Y₂InAlO₆ (R3) / PBEsol / energy of mixing from Y3AlO6 and In3AlO6 in the R3 structure -23.15 meV/atom